At the r²SCAN level, Al0.67Sc0.33N in the flat-layer P6_3/mmc-type hexagonal structure (planarity imposed), 8.33% of cation sites occupied by La (εxx = εyy = +3% referred to the wurtzite phase's (0001) plane, one SQS realization, Al28Sc16La4N48) (remark: not checked against measurements) shows a lattice parameter a of 3.434 Å and a c of 4.554 Å.

At the r2SCAN on HSE06 geometries level, Ni on Ga's site in beta-Ga2O3 (C2/m) (charge 0, spin 1/2, on the Ga site with 6 O at a mean 2.00 Å, about C1 symmetry, nucleus: Ni with 6 O at 1.89 to 2.12 Å, part of the defect and with the most spin) shows a Voronoi spin population of the atom of 0.876 electrons.

According to DD-r2SCAN, a Cr dopant on an Al site (CrAl) in α-Al2O3 (R-3c, no. 167) (μ_tot(q = +1) = 2 μB, μ_tot(q = 0) = 3 μB) (remark: such values missed their lab check) has a vertical PL energy, conduction band electron captured by the defect at q = +1 of 6.97 eV, an E_abs for electron photoemission to the conduction band from q = 0 (vertical) of 9.39 eV, a vertical luminescence energy for valence-band hole capture, initial defect charge 0 of 0.76 eV and a vertical optical ionization energy, hole to the valence band, initial charge state +1 of 3.18 eV.

According to HISS, an O vacancy near the interface of orthorhombic Hf0.5Zr0.5O2(100) on amorphous SiO2 (within a-SiO2, 2.1 Å beyond interface 2, first shell of 2 Si) (remark: one site in one model; shallow levels aren't counted) has an equilibrium defect charge state for EF at the orthorhombic Hf0.5Zr0.5O2 VBM of 2 e and a lowest-formation-energy charge state at the CBM of orthorhombic Hf0.5Zr0.5O2 of 0.00 e.

According to binary-encounter-Bethe (BEB) theory on Hartree-Fock orbitals with an ωB97M-V threshold, gaseous Ir(hfac) (name: (hexafluoroacetylacetonato)iridium) (remark: not checked against measurements; Hartree-Fock's electronic state may differ from DFT's) has a total EI cross section (50 eV) of 17.9 Å², a total EI cross section (70 eV) of 20.5 Å², a total EI cross section (100 eV) of 21.4 Å², a total EI cross section (200 eV) of 18.9 Å², a total EI cross section (500 eV) of 12.1 Å² and a total EI cross section (1000 eV) of 7.66 Å².

According to GGA-PBEsol, Ti_4 on clean distorted-cubic TaN(100) (most stable cluster geometry obtained, surface reaction not included) (remark: the same calculation in r2SCAN+rVV10 missed its lab check; rests on an intact structure that is metastable against reacting with the surface; a soft, vacancy-free slab, unlike the real crystal) has an energy gain per atom on clustering of isolated adatoms (positive if clustering is favourable) of 1.12 eV, an adatom detachment energy (one atom, final state an isolated adatom) of 2.14 eV, an excess energy per atom relative to the bulk metal of 0.43 eV, an Eb/n relative to isolated gas-phase atoms (positive = bound) of 5.39 eV and a fragmentation energy into adsorbed clusters of 2 and 2 atoms of 2.00 eV.

According to r2SCAN-D4//PBE0-D3(BJ), the gas-phase reaction [Al(NHtBu)3]2 → 2 Al(NHtBu)3 (remark: not checked against measurements) has a dissociation enthalpy at 298 K of 225.5 kJ/mol.

According to CCSD(T)//ωB97X-D3(BJ), gaseous Sb(SH)2 (name: bis(sulfanyl)antimony) (remark: not checked against measurements) has an ionization energy without geometry relaxation of 7.37 eV, an AIE of 7.29 eV, a vertical first electron affinity of 1.25 eV, an adiabatic electron affinity of 1.87 eV and a first VDE of the corresponding monoanion of 2.01 eV.

According to r²SCAN, an isolated [100] nanowire with a diameter of 0.42 nm, made of TiSi (Pnma, no. 62) (6 atoms per unit cell, composition Ti3Si3) (remark: partly reconstructed from the ideal cut; magnetic here, unlike the bulk, perhaps spuriously) has an average change in bond distances from the unrelaxed bulk cut to the optimized geometry of -3.9 % and a maximum internuclear distance across the wire of 3.0 Å.

According to harmonic transition-state theory on optB88-vdW//rev-vdW-DF2, the surface step CH3N(CH3)CH2CHN(CH3)CH3* + O* → CH3N(CH3)CH2CN(CH3)CH3* + OH* on the (111) face of nickel (remark: the same calculation in rev-vdW-DF2 missed its lab check on barriers) has a log10(kf/s⁻¹) at 200 °C, per site at unit coverages of 0.5, a log10(kf/s⁻¹) at 300 °C, per site at unit coverages of 2.8, a log10(kf/s⁻¹) at 400 °C, per site at unit coverages of 4.4 and a base-10 logarithm of the per-site reverse rate constant in s⁻¹ at 300 °C and unit coverages of 2.1.

According to r²SCAN, a B dopant on a Si site neighboring a Na interstitial (B_Si–Na_i) in quartz (SiO2) (P3_221, no. 154) (charge +1, C1 symmetry, local vibrational mode: the highest of 4) has a proportion of the vibrational mode's kinetic energy localised on the boron of the defect of 0.59, a fraction of the mode's kinetic energy on one O atom 1.36 Å from the defect B atom of 0.17, a fraction of the mode's kinetic energy on one O atom 1.35 Å from the defect B atom of 0.15 and a polar angle θ of the displacement relative to c (defect B) of 32 degrees.

At the HSE level, interstitial H in amorphous In-Ga-Zn-O with an In:Ga:Zn atomic ratio of 1:3:2 (Δμ = 0 relative to ½H2, EF = CBM, sample 3 with 168 atoms) (remark: a learned potential made the glass; the activation energy is too high, to judge by measurements) shows a combined formation (lowest) and long-range migration energy, E_f + Eb, in the +1 charge state of 0.81 eV.